gaseous In(C5Me5) (name: (pentamethylcyclopentadienyl)indium) was studied in G0W0@ωB97X-D3(BJ)//ωB97X-D3(BJ), where its binding energy of occupied level 1 (counted from the highest, with levels of like energy grouped) equals 7.5 eV. Within r²SCAN, an O atom (bonded to 2 Ga and 1 Zn; 3.81 Å from the defect) at interstitial H (charge -1; as a hydroxyl; nearest metals Zn at 2.6 Å, Zn at 2.7 Å, Ga at 2.7 Å, In at 2.8 Å and Ga at 2.9 Å) in amorphous In-Ga-Zn oxide (In:Ga:Zn = 1:3:2) (remark: not checked against measurements; a learned potential made the glass; metals trap two of the electrons, and in HSE06 such forms are almost never as stable as charge +1; without the cell's charged background, about 0.2 eV higher per unit of positive charge; with the core hole its sign may differ) is found to have an initial-state O 1s binding-energy shift (relative to its element's mean in the defect-free film) of -0.45 eV and an initial-state O 1s binding-energy shift (relative to the same atom without the defect) of 0.08 eV. Within harmonic transition-state theory on rev-vdW-DF2, the reaction Al(C2H5)(EtCp)* → Al(EtCp)* + C2H5* on Al/Ru-terminated RuAl(110) (remark: this method missed its lab check on barriers) is found to have a log10 of the backward rate constant in s⁻¹ (300 °C, per site at unit coverages) of 7.7. Within rev-vdW-DF2//r2SCAN+rVV10, the reaction HF(g) → F(surface) + 1/2 H2(g) on F-adsorbed AlN(10-10) (θ = 6.5 F/nm², initially adsorbate-free surface) (0.93 nm² cell) (remark: not checked against measurements; a rebuilt layer, which a real surface needn't reach) is found to have a mean reaction energy (from zero up to this coverage) of -1.78 eV.